Simulation summary

formula, symmetry, case, functional, remark, result
InAl3P4, R3m, -, r²SCAN, -, crystallographic density D_x 3.047 g cm⁻³; avg. NN distance r_NN 2.386 Å; cell length a 3.946 Å; lattice parameter c 38.75 Å; P-site bond length averaged over the 4 nearest neighbours 2.420 Å
SnGeO4, Cmmm, -1.5% biaxial strain in the (001) plane, rigid-ion Morse (force field), -, average volume per atom 10.4 A^3/atom
Ca3MgSe4, Pm-3m, -, PBEsol, -, heat of formation -1.81 eV per atom
Co8Pd, I4/mmm, "+3% biaxial strain in the (001) plane, other dimensions held", optB88-vdW, -, density of states within about 0.2 eV of the Fermi energy 1.231 states/eV per atom; spin polarisation of the electronic states near the Fermi level -76.27 %; largest on-site spin moment 1.713 μB
KPdO6Br, P312, -, HSE06, -, theoretical E_gap 3.26 eV
V2Nb2C3, R3m, -, PBEsol, without LO-TO splitting, highest optical phonon frequency at Γ 667 cm⁻¹
LuSc3O6, P3m1, -, LAK, -, m_e* 1.09 m_e
MgCdTe2, R3m, -3% uniaxial strain along [0001], r2SCAN0, -, theoretical E_g (direct) 2.995 eV
BeCuAgSiS4, I-4, -, r2SCAN+D3(BJ), doubtful, m_e* 0.50 m_e
Zn4W2Ti5Sc, I4/mmm, -, PBEsol, doubtful: the cell and its end members may not have kept one structure, mixing energy relative to Ti3WZn2 and Sc3WZn2 in the P4/mmm structure -29.29 meV/atom
Cd2Ag2Ba3As4, P-3m1, -, MACE-MPA-0 (machine-learned potential), -, Voigt–Reuss–Hill shear modulus 26.73 GPa; E_VRH 67.03 GPa; elastic stiffness coefficient c11 93.82 GPa; elastic stiffness coefficient c12 30.59 GPa; elastic stiffness coefficient c13 25.26 GPa; elastic stiffness coefficient c33 65.90 GPa
CuNaS, P63/mmc, -, WC, -, average volume per atom 17.7 A^3/atom
Sc3In3AlN7, R3m, -, PET-OMAD-S (machine-learned potential), -, average volume per atom 11.3 A^3/atom
Pd2Si3, P63/mmc, +1.2% uniaxial strain along [0001], MVS, -, density of states within about 0.2 eV of the Fermi energy 0.244 states/eV per atom
SnBeBaO4, Cm, -, HSE06, -, crystallographic density D_x 4.884 g cm⁻³; avg. NN distance r_NN 1.806 Å; cell length a 9.225 Å; cell length b 5.609 Å; lattice parameter c 5.277 Å; cell angle beta (conventional cell) 125.0 degrees
B3N2As, C222, -, GFN1-xTB (tight binding), -, bulk modulus 260 GPa